First-principles data

| compound | symmetry | theory | mean atomic volume [Å³/atom] |
|---|---|---|---|
| AgRbO2 | #63 | DFT-PBEsol | 21.0 |